[DFT (r2SCAN)] CaO9Zr4 [C2/m]: crystallographic density Dx = 5.24 g/cm3, energy relative to the most stable decomposition products = 102 meV/atom, atomization energy per atom = 7.19 eV per atom
[DFT (r2SCAN)] Ge2SrZn [Cmcm]: crystallographic density Dx = 5.61 g/cm3, energy relative to the most stable decomposition products = 20 meV/atom, atomization energy per atom = 3.21 eV per atom, D(EF) = 0.26 per eV per atom
[DFT (r2SCAN)] N6TbTi4 [C2/m]: crystallographic density Dx = 5.73 g/cm3, energy relative to the most stable decomposition products = 78 meV/atom, D(EF) = 0.17 per eV per atom
[DFT (r2SCAN)] AgNb3O8 [Ibam]: crystallographic density Dx = 6.33 g/cm3, energy relative to the most stable decomposition products = 9 meV/atom, atomization energy per atom = 6.29 eV per atom
[DFT (r2SCAN)] chalcopyrite As2GeMg: crystallographic density Dx = 4.16 g/cm3, energy relative to the most stable decomposition products = 7 meV/atom, atomization energy per atom = 3.19 eV per atom
[DFT (r2SCAN)] Fe15ScTi16 [Fm-3m]: crystallographic density Dx = 6.18 g/cm3, energy relative to the most stable decomposition products = 55 meV/atom, atomization energy per atom = 4.81 eV per atom, D(EF) = 0.50 per eV per atom
[DFT (PBEsol)] CaO5Ti2 [Pmmn]: crystallographic density Dx = 3.53 g/cm3, energy relative to the most stable decomposition products = 24 meV/atom
[r²SCAN+rVV10] CuC2H4SI [P-1]: crystallographic density Dx = 3.35 g/cm3, energy relative to the most stable decomposition products = 54 meV/atom, atomization energy per atom = 3.87 eV per atom
[DFT (r2SCAN)] MgHgTe2 [R3m]: crystallographic density Dx = 5.76 g/cm3, energy relative to the most stable decomposition products = 11 meV/atom, atomization energy per atom = 2.30 eV per atom
[DFT (r2SCAN)] Li4Pr3Sn4 [Immm]: crystallographic density Dx = 5.76 g/cm3, energy relative to the most stable decomposition products = -20 meV/atom, D(EF) = 0.23 per eV per atom
[r²SCAN+U] Cu7La8NbO24 [Pm-3m]: crystallographic density Dx = 7.19 g/cm3, energy relative to the most stable decomposition products = 84 meV/atom, D(EF) = 0.05 per eV per atom
[DFT (r2SCAN)] Ga41Mo8 [R-3]: crystallographic density Dx = 7.11 g/cm3, energy relative to the most stable decomposition products = 24 meV/atom, atomization energy per atom = 3.41 eV per atom, D(EF) = 0.38 per eV per atom
[DFT (r2SCAN)] Mg2PdSc2 [I4/mmm]: crystallographic density Dx = 3.85 g/cm3, energy relative to the most stable decomposition products = 23 meV/atom, atomization energy per atom = 3.50 eV per atom, D(EF) = 0.46 per eV per atom
[DFT (r2SCAN)] SmNiSi3 [Cmmm]: crystallographic density Dx = 5.81 g/cm3, energy relative to the most stable decomposition products = -1 meV/atom, D(EF) = 0.24 per eV per atom
[DFT (r2SCAN)] AuPbSm [P6_3mc]: crystallographic density Dx = 12.03 g/cm3, D(EF) = 0.13 per eV per atom
[r²SCAN+rVV10] half-Heusler BiCoHf: crystallographic density Dx = 12.93 g/cm3, energy relative to the most stable decomposition products = -55 meV/atom, atomization energy per atom = 5.08 eV per atom
[r²SCAN+D4] rhombohedral Sb2Te3 [R-3m]: crystallographic density Dx = 6.28 g/cm3; vs lab value: density = 6.5 g/cm³ (rhombohedral)
[DFT (r2SCAN)] Al4Fe3Mn [I4/mmm]: crystallographic density Dx = 5.35 g/cm3, energy relative to the most stable decomposition products = 72 meV/atom, atomization energy per atom = 4.15 eV per atom, D(EF) = 0.45 per eV per atom
[DFT (r2SCAN)] MgO10V5 [P-1]: crystallographic density Dx = 4.50 g/cm3, energy relative to the most stable decomposition products = 12 meV/atom, atomization energy per atom = 6.05 eV per atom, D(EF) = 0.36 per eV per atom
[DFT (r2SCAN)] Rh2Sn2Ti [P-3m1]: crystallographic density Dx = 8.93 g/cm3, energy relative to the most stable decomposition products = 48 meV/atom, atomization energy per atom = 5.02 eV per atom, D(EF) = 0.10 per eV per atom
[r²SCAN+rVV10] Br2NbSe2 [P-1]: crystallographic density Dx = 5.23 g/cm3, energy relative to the most stable decomposition products = -17 meV/atom, atomization energy per atom = 3.93 eV per atom
[r²SCAN+rVV10] La2O2Pb [I4/mmm]: crystallographic density Dx = 7.19 g/cm3, energy relative to the most stable decomposition products = -37 meV/atom, atomization energy per atom = 6.24 eV per atom, D(EF) = 0.31 per eV per atom
[r²SCAN+U] InO4W [Cmmm]: crystallographic density Dx = 8.29 g/cm3, energy relative to the most stable decomposition products = -34 meV/atom
[rev-vdW-DF2] AlAsO3 [R-3]: crystallographic density Dx = 3.92 g/cm3, energy relative to the most stable decomposition products = 6 meV/atom
[r²SCAN+rVV10] I3La3N [I4_132]: crystallographic density Dx = 6.38 g/cm3, energy relative to the most stable decomposition products = 104 meV/atom, atomization energy per atom = 4.65 eV per atom, D(EF) = 0.44 per eV per atom
[r²SCAN+rVV10] AlCa3Sb3 [Pnma]: crystallographic density Dx = 4.15 g/cm3, energy relative to the most stable decomposition products = -13 meV/atom, atomization energy per atom = 3.70 eV per atom; vs lab value: density = 4.14 g/cm³ (orthorhombic, calculated from X-ray cell)
[r²SCAN+rVV10] Ge2Sb2Se5 [P-3m1]: crystallographic density Dx = 5.79 g/cm3, atomization energy per atom = 3.25 eV per atom
[r²SCAN+rVV10] BaSc2Te4 [Pnma]: crystallographic density Dx = 5.47 g/cm3, energy relative to the most stable decomposition products = -32 meV/atom, atomization energy per atom = 4.60 eV per atom
[DFT (r2SCAN)] Ge5Si11 [P1]: crystallographic density Dx = 3.34 g/cm3, energy relative to the most stable decomposition products = 7 meV/atom, atomization energy per atom = 4.41 eV per atom
[DFT (r2SCAN)] NiIr2 [Immm]: crystallographic density Dx = 18.82 g/cm3, energy relative to the most stable decomposition products = 7 meV/atom, atomization energy per atom = 6.28 eV per atom, D(EF) = 1.02 per eV per atom
[r²SCAN+U] MoO3Y [R-3]: crystallographic density Dx = 5.80 g/cm3, energy relative to the most stable decomposition products = 78 meV/atom
[r²SCAN+rVV10] GeSc4Te3 [Pm-3m]: crystallographic density Dx = 5.49 g/cm3, energy relative to the most stable decomposition products = 87 meV/atom, atomization energy per atom = 4.77 eV per atom, D(EF) = 0.42 per eV per atom